{"compound": "tetragonal ZrTiBi", "space_group": "P4/nmm, tetragonal", "method": "r²SCAN", "largest magnetic moment from the spin density integrated over an atomic sphere [μB]": 0.34}
{"compound": "monoclinic TiIrO4", "space_group": "Pc, monoclinic", "method": "r²SCAN", "largest magnetic moment from the spin density integrated over an atomic sphere [μB]": 0.42, "min E(other magnetic orders) − min E(altermagnetic orders) [meV per magnetic atom]": -15}
{"compound": "orthorhombic HfCo", "space_group": "Cmcm, orthorhombic", "method": "r²SCAN", "largest magnetic moment from the spin density integrated over an atomic sphere [μB]": 1.26}
{"compound": "monoclinic LiY5Mo2O12", "space_group": "Cm, monoclinic", "method": "r2SCAN+U", "largest magnetic moment from the spin density integrated over an atomic sphere [μB]": 0.92, "min E(other magnetic orders) − min E(altermagnetic orders) [meV per magnetic atom]": -1.8}
{"compound": "Ta4Nb2Fe7", "space_group": "R-3m", "method": "r²SCAN", "largest magnetic moment from the spin density integrated over an atomic sphere [μB]": 2.71}
{"compound": "Nb2CrRh9", "space_group": "P4/mmm", "method": "r²SCAN", "largest magnetic moment from the spin density integrated over an atomic sphere [μB]": 2.67}
{"compound": "monoclinic VSb2", "space_group": "C2/m, monoclinic", "method": "r²SCAN", "largest magnetic moment from the spin density integrated over an atomic sphere [μB]": 0.68}
{"compound": "tetragonal NiPt9Cu2", "space_group": "P4/mmm, tetragonal", "method": "r²SCAN", "largest magnetic moment from the spin density integrated over an atomic sphere [μB]": 1.08}
{"compound": "CrAl3", "space_group": "C2/m", "method": "r²SCAN", "largest magnetic moment from the spin density integrated over an atomic sphere [μB]": 2.76}
{"compound": "monoclinic CaCuGe2O6", "space_group": "C2/c, monoclinic", "method": "r2SCAN+U", "largest magnetic moment from the spin density integrated over an atomic sphere [μB]": 0.76}
{"compound": "orthorhombic Co2RhS4", "space_group": "Imma, orthorhombic", "method": "r²SCAN", "largest magnetic moment from the spin density integrated over an atomic sphere [μB]": 2.07}
{"compound": "tetragonal La2Cu2O5", "space_group": "P4_2/m, tetragonal", "method": "r2SCAN+U", "largest magnetic moment from the spin density integrated over an atomic sphere [μB]": 0.60, "min E(other magnetic orders) − min E(altermagnetic orders) [meV per magnetic atom]": -15}